DFT results

When a surface Si atom (bonded to 4 O; 3.1 Å below the adsorbate-free surface's top heavy atom) beside reacted Hf(OiPr)4 (split into C9H21HfO3 (on O) and C3H7O (on Si)) on amorphous SiO2 with 4.1 Si-CH3 per nm² (coverage 0.34 per nm²) is calculated with PBEsol ΔSCF on r2SCAN+rVV10 geometries (remark: its lab check passed, but had no case like this; one small patch, and a learned potential made the glass; other products may be lower), the E_B(Si 2p3/2) (adsorbate-free surface E_vac = 0, calibrated to one experimental line) is 107.87 eV and the Si 2p3/2 core-level shift with respect to the substrate line is 0.04 eV.
We ran r2SCAN ΔSCF on r2SCAN+rVV10 geometries on a Si atom (in C3H9OSi; bonded to O and 3 C) of reacted SiMe3(OH) (split into C3H9OSi (on Zr) and H (on O)) on clean m-ZrO2(-111) (coverage 0.75 per nm²) (remark: its lab check passed, but had no case like this; other products may be lower) and found that its E_B(Si 2p3/2) (adsorbate-free surface E_vac = 0, calibrated to one experimental line) is 105.41 eV.
When a Si atom (bonded to H and 3 C) of intact adsorbed SiHMe3 on clean m-HfO2(-111) (coverage 0.76 per nm²) is calculated with r2SCAN ΔSCF on r2SCAN+rVV10 geometries (remark: its lab check passed, but had no case like this), the E_B(Si 2p3/2) (adsorbate-free surface E_vac = 0, calibrated to one experimental line) is 106.03 eV.
We ran HSE06 ΔSCF on r2SCAN+rVV10 geometries on a Si atom (bonded to 2 C and 2 N, and to O of the surface) of intact adsorbed SiMe2(NMe2)2 on bare hexagonal La2O3(0001) (coverage 0.83 per nm²) (remark: its lab check passed, but had no case like this; a little less sure, as it converged slowly) and found that its E_B(Si 2p3/2) (adsorbate-free surface E_vac = 0, calibrated to one experimental line) is 105.08 eV.
We ran r2SCAN ΔSCF on r2SCAN+rVV10 geometries on a Si atom (in Cl5H5HfN3Si2; bonded to 2 N, 2 Cl and Si) of the adsorbed product of the step Hf-N-H* + Si2Cl6 → Hf-N-Si(SiCl3)Cl2* + HCl (earlier: HfCl4 binds at N-H and loses Cl as HCl, then NH3 replaces the grafted group's Cl with NH2, releasing HCl (three times); SiCl3 = trichlorosilyl) on (0001)-oriented β-Si3N4 with surface concentrations of 6.0 × 10¹⁴ NH2/cm² and 6.0 × 10¹⁴ NH/cm² (coverage 0.67 per nm²) (remark: its lab check passed, but had no case like this; the product may have lower forms) and found that its E_B(Si 2p3/2) (adsorbate-free surface E_vac = 0, calibrated to one experimental line) is 104.92 eV, its Si 2p3/2 core-level shift with respect to the substrate line is 0.25 eV, its initial-state Si 2p3/2 chemical shift referenced to the substrate signal is 0.32 eV and its Si 2p3/2 core-level shift from the substrate line (final-state part only) is -0.07 eV.
When a surface Si atom (bonded to 3 Ge, and to Cl of the adsorbate; 0.6 Å below the adsorbate-free surface's top heavy atom) beside intact adsorbed TaCl5 on clean Si0.5Ge0.5(100)-p(2×2) with buckled dimers (coverage 0.82 per nm²) is calculated with PBEsol ΔSCF on r2SCAN+rVV10 geometries (remark: its lab check passed, but had no case like this; one random arrangement of the alloy; partly dissociated, with a bond stretched by over 18%), the E_B(Si 2p3/2) (adsorbate-free surface E_vac = 0, calibrated to one experimental line) is 104.93 eV and the Si 2p3/2 core-level shift with respect to the substrate line is 0.64 eV.
We ran HSE06 ΔSCF on r2SCAN+rVV10 geometries on a Si atom (in F2Si; bonded to 2 F, and to O and Si of the surface) of reacted SiF2 (turned into F2HOSi (with OH from the slab, on Si)) on Si(100)-(2×1), with one OH and one H on each dimer, and every OH on the same side of the row (coverage 0.85 per nm²) (remark: its lab check passed, but had no case like this; the surface is metastable, as it has a lower form; other products may be lower) and found that its E_B(Si 2p3/2) (adsorbate-free surface E_vac = 0, calibrated to one experimental line) is 106.85 eV and its Si 2p3/2 core-level shift with respect to the substrate line is 3.17 eV.
When a Si atom (in Cl5Si2; bonded to 3 Cl and Si) of the adsorbed product of the step S-H* + Si2Cl6 → S-Si(SiCl3)Cl2* + HCl (SiCl3 = trichlorosilyl) on zinc-blende ZnS(110) with one H2S per top-layer Zn, one third dissociated to SH + H (coverage 0.82 per nm²) is calculated with r2SCAN ΔSCF on r2SCAN+rVV10 geometries (remark: its lab check passed, but had no case like this; the surface is metastable, as it has a lower form; the product may have lower forms), the E_B(Si 2p3/2) (adsorbate-free surface E_vac = 0, calibrated to one experimental line) is 107.74 eV.
When a Si atom (bonded to 3 Cl and Si, and to Ge of the surface) of intact adsorbed Si2Cl6 on bare Ge(100) in the p(2×2) buckled-dimer reconstruction (coverage 0.78 per nm²) is calculated with r2SCAN ΔSCF on r2SCAN+rVV10 geometries (remark: its lab check passed, but had no case like this; at best metastable, as a reacted form is lower), the E_B(Si 2p3/2) (adsorbate-free surface E_vac = 0, calibrated to one experimental line) is 106.45 eV.
We ran RPBE ΔSCF on r2SCAN+rVV10 geometries on a Si atom (in BrSi; bonded to Br, and to 4 Co of the surface) of reacted SiBr4 (split into BrSi (on Co) and 3 × Br (on Co)) on bare (0001)-oriented cobalt surface (coverage 1.19 per nm²) (remark: its lab check passed, but had no case like this; other products may be lower) and found that its Si 2p3/2 core-level binding energy relative to E_F (calibrated against one experimental peak) is 99.61 eV.
We ran PBEsol ΔSCF on r2SCAN+rVV10 geometries on a Si atom (in a molecule with no bond to the surface; bonded to 3 H and N) of intact adsorbed SiH3(NiPr2) on bare (111)-oriented rhodium surface (coverage 1.01 per nm²) (remark: its lab check passed, but had no case like this; at best metastable, as a reacted form is lower; the hole is probably overscreened in this small cell; a charge-transfer final state, so the main line may lie higher) and found that its Si 2p3/2 core-level binding energy relative to E_F (calibrated against one experimental peak) is 100.85 eV.
We ran RPBE ΔSCF on r2SCAN+rVV10 geometries on a Si atom (bonded to 3 O and C) of intact adsorbed (3-aminopropyl)triethoxysilane on bare (0001)-oriented ruthenium surface (coverage 0.63 per nm²) (remark: its lab check passed, but had no case like this) and found that its Si 2p3/2 core-level binding energy relative to E_F (calibrated against one experimental peak) is 102.56 eV.
When a Si atom (bonded to 2 Si and 2 Ti of the surface) of reacted SiI4 (split into Si (on Si and Ti) and 4 × I (on Ti)) on bare (001) surface of C54-TiSi2 (coverage 0.64 per nm²) is calculated with RPBE ΔSCF on r2SCAN+rVV10 geometries (remark: its lab check passed, but had no case like this; the thin slab distorts; the surface is metastable, as it has a lower form; other products may be lower), the Si 2p3/2 core-level binding energy relative to E_F (calibrated against one experimental peak) is 98.34 eV and the Si 2p3/2 core-level shift with respect to the substrate line is -0.74 eV.
When a Si atom (bonded to 3 O and C, and to N of the surface) of intact adsorbed Si(nPr)(OMe)3 on bare TiN(100) (coverage 0.56 per nm²) is calculated with RPBE ΔSCF on r2SCAN+rVV10 geometries (remark: its lab check passed, but had no case like this; the hole is probably overscreened in this small cell), the Si 2p3/2 core-level binding energy relative to E_F (calibrated against one experimental peak) is 102.51 eV.
We ran r2SCAN ΔSCF on r2SCAN+rVV10 geometries on a Si atom (in C3H9Si; bonded to 3 C, and to O of the surface) of reacted SiMe3Cl (split into C3H10OSi (with OH from the slab, with no bond to the surface) and Cl (on Zn)) on hydroxylated wurtzite ZnO(10-10) (OH_t 3.0 nm⁻², OH_br 3.0 nm⁻², H2O 3.0 nm⁻²) (coverage 0.75 per nm²) (remark: its lab check passed, but had no case like this; other products may be lower) and found that its E_B(Si 2p3/2) (adsorbate-free surface E_vac = 0, calibrated to one experimental line) is 105.70 eV.
We ran PBEsol ΔSCF on r2SCAN+rVV10 geometries on a surface Si atom (bonded to 4 Ni and Si, and to Cl of the adsorbate; level with the adsorbate-free surface's top heavy atom) beside intact adsorbed AlMeCl2 on clean NiSi(010) slab (Miller indices referred to the Pnma cell with b shortest) (coverage 0.89 per nm²) (remark: its lab check passed, but had no case like this; the thin slab distorts; the surface is metastable, as it has a lower form; at best metastable, as a reacted form is lower) and found that its Si 2p3/2 core-level binding energy relative to E_F (calibrated against one experimental peak) is 100.10 eV and its Si 2p3/2 core-level shift with respect to the substrate line is 0.34 eV.
We ran PBEsol ΔSCF on r2SCAN+rVV10 geometries on a Si atom (in Cl2HSi; bonded to H and 2 Cl, and to O of the surface) of reacted SiHCl3 (split into Cl2HSi (on O) and Cl (on Al)) on non-crystalline Al2O3 carrying 7.2 fluorine atoms per nm² of surface (coverage 0.90 per nm²) (remark: its lab check passed, but had no case like this; one small patch, and a learned potential made the glass; the surface is metastable, as it has a lower form; other products may be lower) and found that its E_B(Si 2p3/2) (adsorbate-free surface E_vac = 0, calibrated to one experimental line) is 108.85 eV.
We ran RPBE ΔSCF on r2SCAN+rVV10 geometries on a Si atom (in H3OSi; bonded to 2 H and O, and to 3 Cu of the surface) of reacted SiH3(OH) (split into H3OSi (on Cu) and H (on Cu)) on bare (111)-oriented copper surface (coverage 1.14 per nm²) (remark: its lab check passed, but had no case like this; other products may be lower) and found that its Si 2p3/2 core-level binding energy relative to E_F (calibrated against one experimental peak) is 100.15 eV.
We ran PBEsol ΔSCF on r2SCAN+rVV10 geometries on a Si atom (in Br2Si; bonded to 2 Br, and to Co and Si of the surface) of reacted SiBr4 (split into Br2Si (on Co and Si) and 2 × Br (on Co and Si)) on clean Si-Co-Si trilayer-terminated CoSi2(111) (coverage 0.91 per nm²) (remark: its lab check passed, but had no case like this; other products may be lower) and found that its Si 2p3/2 core-level binding energy relative to E_F (calibrated against one experimental peak) is 100.64 eV and its Si 2p3/2 core-level shift with respect to the substrate line is 1.07 eV.
When a surface Si atom (bonded to 3 C, and to N of the adsorbate; level with the adsorbate-free surface's top heavy atom) beside intact adsorbed pyridine on bare 4H-polytype SiC(11-20) (coverage 0.93 per nm²) is calculated with PBEsol ΔSCF on r2SCAN+rVV10 geometries, the E_B(Si 2p3/2) (adsorbate-free surface E_vac = 0, calibrated to one experimental line) is 105.25 eV and the Si 2p3/2 core-level shift with respect to the substrate line is -0.32 eV.
When a Si atom (in Cl2HSi; bonded to H and 2 Cl, and to O of the surface) of reacted SiHCl3 (split into Cl2HSi (on O and Ti) and Cl (on Ti)) on TiO2(101) (anatase, clean surface) (coverage 0.86 per nm²) is calculated with HSE06 ΔSCF on r2SCAN+rVV10 geometries (remark: its lab check passed, but had no case like this; other products may be lower), the E_B(Si 2p3/2) (adsorbate-free surface E_vac = 0, calibrated to one experimental line) is 108.33 eV.